Calculated properties

orthorhombic SnSi4C3Ge2 in Imm2, atomically thin sheet, 1L nanosheet
functional: r2SCAN+rVV10
remark: doubtful
work function: 5.08 eV